Computed values

* TaNbWZn [I4/mmm]: optB88-vdW (remark: doubtful: it includes the strain energy of another functional's geometry) energy of mixing from Nb2WZn and Ta2WZn in the P4/mmm structure 0.663 meV/atom
* tetragonal Ta3NbW2Zn2 [No. 107]: optB88-vdW (remark: doubtful: it includes the strain energy of another functional's geometry) energy of mixing from Nb2WZn and Ta2WZn in the P4/mmm structure 0.353 meV/atom